Simulation summary

formula, case, theory, remark, result
CH3NCH2 adsorbate on the mixed molybdenum/nitrogen termination of beta-Mo2N(001), -, RPBE//rev-vdW-DF2, the same calculation in rev-vdW-DF2 missed its lab check, "adsorption energy (negative if bound) -1.28 eV; formation energy (against CH4(g), NH3(g) and H2(g)) 2.04 eV"
pristine (-111) facet of m-ZrO2, "N atom (in C2H6N; bonded to 2 C, and to Zr of the surface) of the adsorbed product of the step Hf(NMe2)4 → Hf(NMe2)3* + NMe2*, coverage 0.75 per nm²", PBEsol ΔSCF on r2SCAN+rVV10 geometries, not checked against measurements; the product may have lower forms, core-level N 1s binding-energy shift (relative to N bonded to 2 C and Hf in gaseous Hf(NMe2)4) -0.94 eV